r²SCAN run on Mn segregated at the Σ3 (111)[1-10] symmetric tilt grain boundary in fcc Rh, lowest-energy site, one solute atom per 0.75 nm² finished: shortest Mn-Rh distance from the solute = 2.68 Å, Bader charge of the Mn solute = 0.90 e, Hirshfeld magnetic moment of the Mn solute = 3.63 μB, Voronoi volume of the Mn solute = 13.6 Å³